First-principles data

compound & space group & case & method & result \\
\hline
Mg$_{2}$Ca$_{2}$SiGe & Pmc2$_{1}$, No. 26 & - & r2SCAN & density 2.769 g/cm³; average distance from each atom to its closest neighbor 2.856 Å; unit-cell parameter a 4.439 Å; b-axis lattice constant 8.283 Å; cell length c 7.486 Å; mean Ca-site bond distance (CN = 16) 3.470 Å \\
MnBa$_{2}$B$_{2}$O$_{6}$ & C2/m, No. 12 & ferromagnetic (110) planes stacked antiferromagnetically & r2SCAN & density 5.216 g/cm³; average distance from each atom to its closest neighbor 1.705 Å \\
Ga$_{2}$Co$_{3}$Ge$_{2}$ & R$\bar{3}$m, No. 166 & - & r2SCAN & density 8.604 g/cm³; average distance from each atom to its closest neighbor 2.400 Å; unit-cell parameter a 3.979 Å; cell length c 19.49 Å; mean Ge-site bond distance (CN = 7) 2.424 Å \\
RhZnF$_{6}$ & P3, No. 143 & - & r2SCAN & density 4.823 g/cm³; average distance from each atom to its closest neighbor 1.922 Å; unit-cell parameter a 4.972 Å; cell length c 13.62 Å \\